According to r2SCAN, La12Y11AlO24(O2)12 in Cm has an energy of formation of -3.10 eV per atom.

According to OFR2, CsCl-type MnZn has an energy of formation of 0.02 eV per atom.

At the r²SCANh level, In2GeTe in I-42d shows an energy of formation of -0.27 eV per atom.

At the r2SCAN level, PaMnSi2 in Cmcm shows an energy of formation of -0.53 eV per atom.

According to r2SCAN, Hf3TaAl2C2 in P3m1 has an energy of formation of -0.72 eV per atom.

According to r2SCAN, In17Al6SbO36 in P1 has an energy of formation of -2.15 eV per atom.

According to r2SCAN, Ti47In16Sb in Cm has an energy of formation of -0.19 eV per atom.

At the HSE06 level, Mg7PtV8O16 in P-1 shows an energy of formation of -2.43 eV per atom.

At the r2SCAN level, Ti4GaN2 in P63/mmc shows an energy of formation of -1.37 eV per atom.

At the r2SCAN level, MoRhSi in Pnma shows an energy of formation of -0.58 eV per atom.

At the r²SCAN+U level, AcVO4 in P21/c shows an energy of formation of -3.25 eV per atom.

According to r²SCAN+rVV10, Cu2CdGeTe2Se2 in C2 has an energy of formation of -0.29 eV per atom.